First-principles data

crystal	space group	theory	result
tetragonal Ga1 Mg2	P4/nmm	DFT (PBEsol)	mean density of states in a window of roughly ±0.2 eV centred on EF 0.339 states/eV per atom; directionally averaged bare plasma frequency 6.420 eV; basal-plane Drude plasma energy ħω_p 7.198 eV; bare c-axis plasma frequency ωp,c 4.478 eV; mean ρ0 × λ over crystal directions 11.87 10⁻¹⁶ Ω m²; bulk resistivity × MFP, basal plane 9.815 10⁻¹⁶ Ω m²
trigonal In3 Pd2 Pt1	P-3m1	DFT-LDA	mean density of states in a window of roughly ±0.2 eV centred on EF 0.357 states/eV per atom